Calculated properties

formula; case; theory; remark; stable charge with the Fermi level at the VBM of GaN [e]; stable charge with the Fermi level at the CBM of GaN [e]
near-interface V_N, Si3N4 on the polar faces of GaN; d = 6.0 Å from interface 2 into GaN, (000-1) N-face of GaN abutting Si3N4, NN: 4 Ga; r²SCAN; "one site in one model; shallow levels aren't counted"; 1; 0.00
O vacancy with added N near the Al2O3/GaN(0001) interface; interface 1, GaN (0001) (Ga face)/amorphous Al2O3, d = 0.8 Å into the Al2O3; TASK; "one site in one model; shallow levels aren't counted"; 1; -1
an N dangling bond (backed by three Ga) with added F near the interface of SiO2 on the polar faces of GaN; 1.0 Å into the GaN from interface 2, the N face, (000-1), of GaN against SiO2; TASK; "one site in one model; shallow levels aren't counted; a lower structure may be missing; the passivant doesn't stay bonded at the defect; the defect moves or rebonds away from this site"; 0.00; -2
interstitial H near the pseudomorphic Al0.5Ga0.5N/GaN(0001) interface; 2.4 Å into the Al0.5Ga0.5N from interface 1, the Ga face, (0001), of GaN against Al0.5Ga0.5N, bonded to 1 N at charge +1, bonded to 1 Al + 2 Ga at charge -1; HSE06; "one site in one model; shallow levels aren't counted"; 1; -1
Ga vacancy decorated with H near the interface of a pseudomorphic Al0.25Ga0.75N layer on GaN(0001); 4.2 Å into the Al0.25Ga0.75N from interface 1, the Ga face, (0001), of GaN against Al0.25Ga0.75N; r²SCAN; "one site in one model; shallow levels aren't counted; a broken-symmetry spin state"; 1; -2
an O vacancy near the interface of Al2SiO5 on GaN(0001); 0.8 Å into the amorphous Al2SiO5 from interface 1, the Ga face, (0001), of GaN against Al2SiO5; TASK; "one site in one model; shallow levels aren't counted; a lower structure may be missing"; 2; 0.00